formula & symmetry & system & method & remark & result \\
\hline
the reaction Ti(N(CH3)2)* → Ti(CH3NCH2)* + H* on N/Ti-terminated TiN(100) & - & - & r2SCAN+rVV10//rev-vdW-DF2 & this method puts whole depositions too far uphill & reaction energy (each species adsorbed separately) 0.65 eV \\
gas-phase silyl group transfer between TaF$_{5}$ and Si$_{2}$H$_{6}$ producing Ta(SiH$_{3}$)F$_{4}$ and SiH$_{3}$F & - & - & PW6B95-D3(BJ)//ωB97X-D3(BJ) & not checked against measurements & activation enthalpy at 298 K (from separated reactants, singlet path) 88.7 kJ/mol \\
a-InGaZnO (In:Ga:Zn = 1:1:2) & - & O atom (neighbours Ga at 1.86 Å (which has 4 O), Zn at 1.93 Å (4 O), Zn at 1.98 Å (4 O), Zn at 2.27 Å (4 O); 2.73 Å from the defect) at an O vacancy (charge 0; the missing O was bonded to 1 Ga and 2 Zn; nearest metals Ga at 1.5 Å, Zn at 1.6 Å, Zn at 1.7 Å, Zn at 3.2 Å and Ga at 3.3 Å), broadening of 1 eV, energy axis shifted so the ZnO peak matches experiment & LAK with a full core hole on r2SCAN geometries & such values missed their lab check; a learned potential made the glass & onset of the O K-edge absorption (where the cross-section reaches 0.25 Mb) 532.55 eV; centroid of the O K-edge absorption (over 528 to 548 eV) 538.45 eV; peak energy of the O K-edge absorption (1st of 2 peaks) 534.7 eV; peak energy of the O K-edge absorption (2nd of 2 peaks) 544.4 eV \\
tetragonal ordered PtCd$_{0.5}$Zn$_{0.5}$ & P4/mmm & r2SCAN-relaxed structure & HSE06 hybrid DFT & - & ballistic conductance per area (across the (001) plane) 0.752 ×10¹⁵ S/m²; ballistic conductance per area (across the (100) plane) 0.613 ×10¹⁵ S/m²; ballistic conductance per area (across the (110) plane) 0.547 ×10¹⁵ S/m²; ballistic conductance per area (across the (101) plane) 0.603 ×10¹⁵ S/m²; ballistic conductance per area (across the (111) plane) 0.571 ×10¹⁵ S/m² \\
a-WO$_{3}$ surface (4.1 OH nm⁻²) representing the native oxide of tungsten & - & reaction O-[C5H13O2Si]* + Hf(NMe2)4 → O-Hf(NMe2)3* + [C5H13O2Si]NMe2 (Hf(NMe2)4 = tetrakis(dimethylamido)hafnium) at a full inhibitor layer of trimethoxy(propyl)silane (bound by Si(nPr)(OMe)3 + H* → SiC5H13O2* + CH4O; 2.0 per nm²), less one molecule per cell,, supercell area of 1.46 nm² & HSE06-D3(BJ)//r2SCAN+rVV10 & not checked against measurements; one patch of a glass that a learned potential made; the separated products may be too high & reaction energy (from the separated reactants to the separated products) -0.53 eV \\
interstitial H in amorphous InGaZnO4 (cooled at 270 K/ps) & - & charge -1, as a hydroxyl whose O is bonded to In at 2.15 Å, In at 2.23 Å, with the next O 2.88 Å from H & r2SCAN meta-GGA & a learned potential made the glass; this method's wavenumbers just missed their lab check & harmonic O-H stretch wavenumber 3809 cm-1; O-H bond length 0.963 Å; Bader charge of H 0.57 e \\
the gas-phase oxygen transfer PtCl2(CO) + N2O → PtOCl2(CO) + N2 & - & - & CCSD(T)//ωB97X-D3(BJ) & the same calculation in ωB97M-V missed its lab check on activation energies; a large T1 diagnostic; strong spin-orbit coupling is left out; its basis overbinds saddles with such heavy atoms, so the barrier is probably too low & transition-state enthalpy at 298 K (relative to the separated reactants, triplet path, step 1 of 2) 213.2 kJ/mol \\
wurtzite GaN with B on 16.7% of the cation sites & - & (0001) film at -2% biaxial strain, one quasi-random Ga40B8N48 cell, uniform polarization reversal through the layered hexagonal structure & r2SCAN+rVV10 & - & volume per cation site (at the transition state) 22.38 Å³; c/a ratio (at the transition state) 1.898; calculated band gap (at the transition state) 2.5 eV \\
the aqueous equilibrium [VO2(OH)2]⁻ + H2O2 ⇌ [VO(O2)(OH)2]⁻ + H2O & - & ligand, in any protonation state: peroxide & ωB97M-V/SMD//B3LYP-D4 with 12 explicit outer waters plus a DLPNO-CCSD(T) correction found without them & not checked against measurements, and ωB97M-V/SMD's mean absolute error on binding constants is 1.8 log units; a large T1 diagnostic & log10 of the equilibrium constant at 25 °C 3.8 \\
reactant complex of the gas-phase oxidative addition Ru(cymene) + SiH2Cl2 → Ru(SiH2Cl)(cymene)Cl & - & triplet; cymene: p-cymene & ωB97X-D3(BJ) (ωB97X-V for some structures) & - & entropy at 298 K and 1 bar relative to the separated reactants -158.2 J/(mol K) \\
orthorhombic Si$_{2}$ON$_{2}$ & Cmc2$_{1}$ & Ag substituting for Si, each chemical potential set to the energy per atom of the pure element & rev-vdW-DF2 with HSE06 band edges & not converged with the cell's size; not checked against measurements & formation energy with Fermi level in mid gap 8.44 eV; most stable charge with Fermi level in mid gap -2 e \\
decomposition of adsorbed Si$_{3}$H$_{8}$ to adsorbed SiH$_{3}$SiHSiH$_{3}$ and adsorbed H on the silicon-terminated (10$\bar{1}$1) face of hexagonal MoSi$_{2}$ & - & - & RPBE//rev-vdW-DF2 & the saddle is mainly another motion than the bond's breaking & energy of the transition state relative to the gas-phase reactant 0.63 eV \\
hydroxylated α-cristobalite SiO$_{2}$(101) with 4.9 single silanols per nm² & - & reaction O-H* + AlMe3 → O-AlMe2* + CH4 (first ligand exchange), surface supercell of 1.63 nm² & transition-state theory on ωB97M-V//r2SCAN+rVV10 with a CCSD(T) cluster correction & r2SCAN+rVV10 missed its lab check on barriers & log10 of the rate of crossing the barrier in s⁻¹ (from the gas at 1 Torr, per free site, 200 °C) 4.3; log10 of the rate of crossing the barrier in s⁻¹ (from the gas at 1 Torr, per free site, 300 °C) 3.5; log10 of the rate of crossing the barrier in s⁻¹ (from the gas at 1 Torr, per free site, 400 °C) 3.0; log10 of the rate constant of crossing the barrier in s⁻¹ (from the adsorbed state, 100 °C) 5.7; log10 of the rate constant of crossing the barrier in s⁻¹ (from the adsorbed state, 200 °C) 7.3; log10 of the rate constant of crossing the barrier in s⁻¹ (from the adsorbed state, 300 °C) 8.3 \\
Au on free-standing pristine graphene under +2% biaxial strain (tensile) & - & transition state for permeation through the layer & r2SCAN+rVV10 & - & distance from the sheet's mid-plane 0.76 Å; Bader charge of Au 0.45 e; Hirshfeld moment of Au 0.09 μB; net spin moment 1 μB; shortest Au-C distance 2.02 Å; deformation energy of the sheet 13.97 eV \\
one Mn atom on substrate-free graphene with a hexagonal six-atom vacancy whose 6 undercoordinated edge atoms are exchanged for O & - & - & RPBE on r2SCAN+rVV10 geometries & the same calculation in r2SCAN+rVV10 missed its lab check & binding energy (at its deepest site, against the free atom, positive if bound) 0.46 eV; energy relative to the free atom (at the transition state for passing through) 0.60 eV; energy relative to an adatom on the pristine sheet (at its deepest site) -0.69 eV; energy relative to an adatom on the pristine sheet (at the transition state for passing through) 0.36 eV \\
single gas-phase pair of neutral Zr and Hg atoms & - & most stable electronic state found & scalar-relativistic r2SCAN & - & highest occupied orbital energy (2.4 Å apart) -3.66 eV; highest occupied orbital energy (2.6 Å apart) -3.59 eV; highest occupied orbital energy (2.8 Å apart) -3.52 eV \\
SiH$_{2}$I* → SiH$_{2}$* + I* on the Si-terminated NbSi$_{2}$(10$\bar{1}$2) surface & - & - & rev-vdW-DF2 & the saddle has no imaginary mode on a rigid slab & Si-I distance in the transition state (breaking bond) 3.24 Å; net Bader charge on the adsorbate in the transition state -0.58 e; zero-point correction to the forward barrier 0.00 eV \\
bare (0001)-oriented α-Al$_{2}$O$_{3}$ substrate & - & ordered monolayer of the thiol C12H10S (R-SH → RS* + H*, R = biphenyl-4-yl, H* on a surface anion) & r2SCAN+rVV10 on rev-vdW-DF2 geometries & not checked against measurements; a small difference, which magnifies errors & reaction energy per added molecule (on going from 2.56 to 3.41 per nm², negative if favourable) -2.3 eV; reaction energy per added molecule (on going from 3.41 to 5.11 per nm², negative if favourable) -1.8 eV \\
reaction RuCl₂Br₂(g) + e⁻ → RuClBr₂⁺(g) + Cl(g) + 2e⁻ & - & - & ωB97M-V//ωB97X-D3(BJ) & not checked against measurements; a ground state's spin is unsure & thermochemical threshold energy at 0 K 11.84 eV \\
monoclinic ZrO$_{2}$ & P2$_{1}$/c & Sb substituting for Zr, charge 0, spin 1/2, about C1 symmetry, nucleus: O with 3 Zr at 2.15 to 2.23 Å and 1 Sb at 2.30 Å, 2.3 Å from the atom with the most spin & HSE06 hybrid DFT & this charge is never the stable one & isotropic ¹⁷O hyperfine coupling a -94.2 MHz; axial ¹⁷O hyperfine coupling b (A∥ = a + 2b) -19.4 MHz; quadrupole coupling eQVzz/h of ¹⁷O -2.14 MHz; field-gradient asymmetry η 0.31; net spin on the atom (in its Voronoi cell) 0.129 electrons; net s spin on the atom (in its PAW sphere) 0.011 electrons \\
monoclinic WAs$_{2}$ & C2/m & relaxed using the r2SCAN functional, b the shortest axis and a the longest & HSE06 + Boltzmann transport with a constant relaxation time & the same calculation in r2SCAN missed its lab check on Hall coefficients for a constant mean free path; a component's sign depends on the scattering that is assumed; so anisotropic that a polycrystal's value can lie far from the mean & ordinary weak-field Hall coefficient at 295 K (negative if electron-like) (averaged over directions) -1.92 ×10⁻¹⁰ m³/C \\
the aqueous conversion of [Ga(C2O4)(OH)(H2O)3] (octahedral, singlet, ligand bound by 2 carboxyl O) to [Ga(C2O4)(OH)(H2O)2] (trigonal bipyramidal, singlet, ligand bound by 2 carboxyl O) & - & balanced by liquid water; ligand, in any protonation state: oxalate & PBE0-D3(BJ)/SMD//B3LYP-D4 with no outer waters & not checked against measurements & standard Gibbs energy change at 25 °C 7.1 kJ/mol \\
fluorinated (110) surface of rutile SnO$_{2}$ bearing 9.3 F atoms per nm² & - & reaction Sn(HCOO)* + F* + HCOOH(g) → Sn(HCOO)2* + HF(g) at a top Sn atom (originally bonded to 5 O and 1 F), cell area 1.29 nm² & r2SCAN+rVV10 & not checked against measurements; a state may be metastable; sensitive to the slab's thickness & reaction energy of the ligand's uptake 0.73 eV \\
WSi$_{2}$ & - & [1$\bar{1}$1] step on the (110) surface, C11b structure, unreconstructed, one layer high, from the vicinal (2 1 -1) surface with terraces 5.9 Å wide, third lowest-energy edge termination in PBEsol at midway chemical potentials, whose least coordinated atom is W with 5 neighbours, with 1 fewer Si atom per period than the crystal and its terraces would have & RPBE on rescaled PBEsol geometries & the same calculation in r2SCAN+rVV10 missed its lab check & step formation energy per period (chemical potentials midway between the pure elements' limits) 1647 meV; step formation energy per length (chemical potentials midway between the pure elements' limits) 360.8 meV/Å; step formation energy per period (W-rich, at pure W's chemical potential) 1415 meV; step formation energy per period (Si-rich, at pure Si's chemical potential) 1878 meV \\
a-InGaZnO (In:Ga:Zn = 1:3:6) & - & Ga atom (bonded to 4 O; 3.29 Å from the defect) at an O vacancy (charge +2; the missing O was bonded to 1 In and 2 Zn; nearest metals In at 2.1 Å, Zn at 2.3 Å, Zn at 3.0 Å, Ga at 3.3 Å and Zn at 3.4 Å) & r2SCAN meta-GGA & such values missed their lab check; a learned potential made the glass & quadrupole coupling C_Q of ⁷¹Ga -13.7 MHz; field-gradient asymmetry η 0.45 \\
Ta_Hf defect in a free-standing 1T-HfSe$_{2}$ monolayer & - & - & r2SCAN+rVV10 & depends on the cell's size; such values missed their lab check & transition level above valence band (-1/-2) 1.30 eV; transition level below conduction band (-1/-2) -0.34 eV; transition level relative to the vacuum level (-1/-2) -4.60 eV \\
Ru(0001) with a quarter monolayer of atomic oxygen adsorbed at hcp hollows in a (2×2) arrangement & - & Si atom (in Cl2Si; bonded to 2 Cl, and to O and Ru of the surface) of reacted SiHCl3 (split into Cl2Si (on O and Ru), H (on Ru) and Cl (on Ru)), surface coverage 0.99 nm⁻² & r2SCAN on r2SCAN+rVV10 geometries & other products may be lower & Bader charge of Si (ground state) 2.31 e; Bader charge of Si (with the core hole, counting its charge) 1.73 e; adsorbate's gain of Bader electrons with the core hole (which overstates the charge transfer) 1.17 \\
wet-etch step in which aqueous F⁻ breaks the Si-O bond of the SiO$_{2}$ cluster model Si(OSiH$_{3}$)F$_{2}$-OSiH$_{3}$ & - & 3 extra explicit H2O, [etchant] = 1 M, associative pathway & DLPNO-CCSD(T)/CBS//B3LYP-D4 plus ωB97M-V/SMD solvation & this method missed its lab check & Gibbs energy of the fourth transition state relative to the separated reactants (Si-O breaks, 25 °C) 44.0 kJ/mol; Gibbs energy of the product complex relative to the separated reactants (25 °C) 8.3 kJ/mol \\
Si (Fd-3m) with In on 3.12% of the Si sites (1.5×10²¹ cm⁻³) & - & periodic array of neutral dopants, at the undoped r2SCAN lattice, no spin-orbit coupling & TASK on r2SCAN geometries & not checked against measurements; the mass is rough, as the band is strongly mixed & band velocity relative to the undoped band's (corrected for the array's band folding, at the Fermi surface) 0.99 \\
gas-phase reaction MoOF4 + Si(OH)(CH3)(OSiH3)2 → MoO(OSi(CH3)(OSiH3)2)F3 + HF & - & second reactant: a molecular model of a silanol beside a methyl; surface modeled: a low-k organosilicate & PBE0-D3(BJ)//ωB97X-D3(BJ) & not checked against measurements; the new group bends back onto the metal, which a surface may not allow & reaction enthalpy at 298 K -20.0 kJ/mol \\
wurtzite ZnO with Se on 2.08% of the anion sites & - & stress-free, Zn48O47Se cell, single domain & r2SCAN meta-GGA & the same calculation in r2SCAN+rVV10 missed its lab check & piezoelectric constant d33 11.5 pm/V; piezoelectric constant d31 -5.7 pm/V; piezoelectric constant d15 -12.9 pm/V; piezoelectric constant d33,f of a clamped film (along c) 5.75 pm/V \\
gas-phase dissociation MoO2(NEt2)⁻ → MoO(NEt2) + O⁻ & - & - & ωB97M-V//ωB97X-D3(BJ) & not checked against measurements & dissociation energy at 0 K 6.65 eV \\